Calculated properties

With transition-state theory on ωB97M-V//r2SCAN+rVV10, we obtain for the reaction C11H19O2* + H2O → Hthd + OH* at a full inhibitor layer of 2,2,6,6-tetramethyl-3,5-heptanedione (enol) (bound by Hthd + OH* → C11H19O2* + H2O; 1.7 per nm²) on amorphous HfO$_2$ with 6.7 OH/nm² (1.19 nm² cell, gas at 10 Pa) (remark: r2SCAN+rVV10 missed its lab check on layers' densities and losses; crowded by its periodic images; one patch of a glass that a learned potential made) a log10 of the site-normalised net rate (s⁻¹) at 150 °C, parallel reactions not considered of -9.8, a log10 of the site-normalised net rate (s⁻¹) at 250 °C, parallel reactions not considered of -6.9, a log10 of the site-normalised net rate (s⁻¹) at 350 °C, parallel reactions not considered of -5.6 and a log10 of the site-normalised net rate (s⁻¹) at 450 °C, parallel reactions not considered of -4.7.

Calculations on the reaction [C4H9S]* + TiI4 → I* + [C4H9S]TiI3 at a full inhibitor layer of butanethiol (bound by BuSH → C4H9S* + ½ H2; 5.6 per nm²) on bare TiN(100) (1.78 nm² cell, gas at 10 Pa) with transition-state theory on r2SCAN+rVV10 (remark: not checked against measurements; from a constrained structure, not a true saddle; its electronic state is in doubt; the reference layer relaxed to a lower form; the top may be a constrained point on the way into the layer; with estimated vibrations) yield a log10 of the prefactor of the reaction from the adsorbed state in s⁻¹ at 400 °C of 12.3 and a decadic logarithm of the rate coefficient in s⁻¹ for reaction out of the adsorbed state at 400 °C of -15.3.